Calculated properties

Na2CaV4O12 (space group P4/nbm), at 300 K; r2SCAN; median mean free path of heat-carrying phonons 12 nm; v_median of heat-carrying phonons 2.7 km/s; median τph (heat carriers) 4.5 ps
AgNb3O8 (space group Ibam), at 300 K; r2SCAN; median mean free path of heat-carrying phonons 1.8 nm; v_median of heat-carrying phonons 2.3 km/s; median τph (heat carriers) 0.78 ps
MgSiAsP (space group I212121), at 300 K; r2SCAN; median mean free path of heat-carrying phonons 200 nm; v_median of heat-carrying phonons 3.3 km/s; median τph (heat carriers) 52 ps
CdSnAsP (space group R3m), at 300 K; r2SCAN+rVV10; median mean free path of heat-carrying phonons 180 nm; v_median of heat-carrying phonons 2.0 km/s; median τph (heat carriers) 95 ps
CdPdF6 (space group R-3), at 300 K; r2SCAN; median mean free path of heat-carrying phonons 22 nm; v_median of heat-carrying phonons 2.7 km/s; median τph (heat carriers) 7.8 ps
RbFe2S3 (space group Cmcm), at 300 K; r2SCAN; median mean free path of heat-carrying phonons 9.5 nm; v_median of heat-carrying phonons 2.1 km/s; median τph (heat carriers) 3.6 ps
CdAl4As4Se (space group R3m), at 300 K; r2SCAN; median mean free path of heat-carrying phonons 80 nm; v_median of heat-carrying phonons 2.4 km/s; median τph (heat carriers) 36 ps
NiGa2Te4 (space group P1), at 600 K; r2SCAN+rVV10; median mean free path of heat-carrying phonons 19 nm; v_median of heat-carrying phonons 1.8 km/s; median τph (heat carriers) 10 ps
NaSi (space group C2/c), at 300 K; r2SCAN; median mean free path of heat-carrying phonons 6.2 nm; v_median of heat-carrying phonons 2.3 km/s; median τph (heat carriers) 2.4 ps
Ba2Hf3S8 (space group C2/m), at 600 K; r2SCAN+rVV10; median mean free path of heat-carrying phonons 26 nm; v_median of heat-carrying phonons 2.1 km/s; median τph (heat carriers) 11 ps
Dy2CuB8O16 (space group P2_1/c), at 300 K; r2SCAN; median mean free path of heat-carrying phonons 23 nm; v_median of heat-carrying phonons 2.8 km/s; median τph (heat carriers) 6.6 ps
K2MnU3O11 (space group R-3c), at 600 K; r2SCAN+U; median mean free path of heat-carrying phonons 5.4 nm; v_median of heat-carrying phonons 2.4 km/s; median τph (heat carriers) 2.4 ps
La2MgHfO6 (space group P21/c), at 300 K; r2SCAN; median mean free path of heat-carrying phonons 59 nm; v_median of heat-carrying phonons 3.0 km/s; median τph (heat carriers) 16 ps
BaZnOS (space group Cmcm), at 600 K; r2SCAN; median mean free path of heat-carrying phonons 12 nm; v_median of heat-carrying phonons 2.4 km/s; median τph (heat carriers) 4.8 ps
Cu2In2SeS3 (space group C2), at 300 K; r2SCAN; median mean free path of heat-carrying phonons 190 nm; v_median of heat-carrying phonons 2.3 km/s; median τph (heat carriers) 82 ps
SrAl4O7 (space group Pmn2_1), at 300 K; r2SCAN; median mean free path of heat-carrying phonons 2.2 nm; v_median of heat-carrying phonons 2.1 km/s; median τph (heat carriers) 1.1 ps
Mn5O8 (space group C2/m), at 300 K; r2SCAN+U; median mean free path of heat-carrying phonons 51 nm; v_median of heat-carrying phonons 4.1 km/s; median τph (heat carriers) 13 ps
Zn2TaN3 (space group Cmc2_1), at 300 K; r2SCAN; median mean free path of heat-carrying phonons 120 nm; v_median of heat-carrying phonons 2.6 km/s; median τph (heat carriers) 41 ps
LaAl(BO3)2 (space group R-3), at 600 K; r2SCAN; median mean free path of heat-carrying phonons 3.4 nm; v_median of heat-carrying phonons 3.2 km/s; median τph (heat carriers) 1.5 ps
YAl2N3 (space group Cmc2_1), at 600 K; r2SCAN; median mean free path of heat-carrying phonons 53 nm; v_median of heat-carrying phonons 3.9 km/s; median τph (heat carriers) 12 ps
BaMn2(P2O7)2 (space group P-1), at 600 K; r2SCAN+U; median mean free path of heat-carrying phonons 4.4 nm; v_median of heat-carrying phonons 2.5 km/s; median τph (heat carriers) 2.2 ps
CoFeO(PO4) (space group Pnma), at 300 K; r2SCAN+U; median mean free path of heat-carrying phonons 22 nm; v_median of heat-carrying phonons 3.3 km/s; median τph (heat carriers) 5.6 ps
InGaSeS2 (space group Cmc21), at 600 K; r2SCAN+rVV10; median mean free path of heat-carrying phonons 35 nm; v_median of heat-carrying phonons 2.1 km/s; median τph (heat carriers) 15 ps
BaMn(SO4)2 (space group R-3), at 600 K; r2SCAN+U; median mean free path of heat-carrying phonons 5.7 nm; v_median of heat-carrying phonons 2.4 km/s; median τph (heat carriers) 2.1 ps